Calculations on P3221 SiO2(10-10) on Fm-3m Ir(111) with r2SCAN+rVV10 (remark: this method missed its lab check) yield a high-frequency relative permittivity ε_∞ of the film normal to the interface of 2.43.
Calculations on BaF2(110) grown on ML HfS2 with r2SCAN+rVV10 (remark: this method missed its lab check) yield a high-frequency relative permittivity ε_∞ of the film normal to the interface of 2.30.
With r2SCAN+rVV10, we obtain for hexagonal Si3N4(0001) grown on Mo(111) (remark: this method missed its lab check) a high-frequency relative permittivity ε_∞ of the film normal to the interface of 4.10.
Calculations on AlGaN2(010) grown on WSi2(001) with r2SCAN+rVV10 (remark: this method missed its lab check) yield a high-frequency relative permittivity ε_∞ of the film normal to the interface of 4.75.
With r2SCAN+rVV10, we obtain for ferroelectric orthorhombic HfO2(100) grown on HfN(100) (remark: this method missed its lab check) a high-frequency relative permittivity ε_∞ of the film normal to the interface of 4.64.